Computed values

compound  case  theory  remark  result
freestanding (011)-oriented ZrO2 thin film 12 cation layers thick, cut from the ferroelectric orthorhombic Pca2_1 phase  without surface passivation, polar axis along [001]  r2SCAN+rVV10  not checked against measurements; includes the effect of the field from its faces' net charge; it may have no barrier to the lower form; only metastable  slab energy in excess of the bulk crystal divided by the total area of both surfaces 2.153 J m⁻²; excess energy over the monoclinic bulk crystal (space group P21/c) 458.4 meV per cation; energy relative to the most stable structure found for this film 96 meV per cation
a free-standing (101) film of 8 cation layers cut from polar orthorhombic (Pca21) Hf0.5Zr0.5O2  polar axis c, Hf and Zr in alternate planes, with 3 HCl taken up on each face per 37 Å² cell  r2SCAN+rVV10  not checked against measurements; includes the effect of the field from its faces' net charge; it may have no barrier to the lower form; only metastable  surface excess energy per unit area relative to the parent crystal and gaseous HCl at 0 K, averaged over both sides 0.088 J m⁻²; energy with respect to the bulk monoclinic (P21/c) phase and isolated HCl at 0 K 63.9 meV per cation; energy relative to the most stable structure found for this film 108 meV per cation
free-standing wurtzite (P6_3mc) GaN(0001) slab with 6 cation layers  2×2 in-plane cell, positive termination decorated with Cl⁻ and negative termination with H⁺, 2 of each per 35 Å²  r2SCAN on r2SCAN+rVV10 geometries  not checked against measurements; unsure, as the film's gap is nearly or fully closed in r2SCAN+rVV10; includes the effect of the field from its faces' net charge  surface excess energy per unit area relative to the parent crystal and gaseous HCl at 0 K, averaged over both sides 0.793 J m⁻²; relative energy (bulk P63mc wurtzite plus free HCl at 0 K set to zero) 145.0 meV per cation; E_ads per charge pair put on the faces of the bare film by taking up HCl (negative if favourable) -5.489 eV
a free-standing (0001) film of 6 cation layers cut from wurtzite (P63mc) ZnO  2×2 cell, with 3 × (OH⁻ added on the positive face and H⁺ added on the negative face) per 36 Å² cell  LDA on r2SCAN+rVV10 geometries  not checked against measurements; unsure, as the film's gap is nearly or fully closed in r2SCAN+rVV10; includes the effect of the field from its faces' net charge  surface excess energy per unit area relative to the parent crystal and gaseous H2O at 0 K, averaged over both sides 0.752 J m⁻²; relative energy (bulk P63mc wurtzite plus free H2O at 0 K set to zero) 141.4 meV per cation
freestanding (001)-oriented tetragonal HfO2 (P42/nmc) thin film with a thickness of 4 cation layers  indices based on a 3.6 × 3.6 × 5.2 Å unit cell, F substituted for 2 O per 25 Å² on each face, 2 F per O removed  one-shot HSE06 on r2SCAN+rVV10 orbitals and geometries  not checked against measurements; the film left that phase as it relaxed, and what it became depends on the search  excess energy normalised to surface area, averaged over both sides, taking the crystal and free HF and H2O at 0 K as zero -1.437 J m⁻²; energy measured from bulk monoclinic (P21/c) and reservoirs of free HF and H2O at 0 K -414.4 meV per cation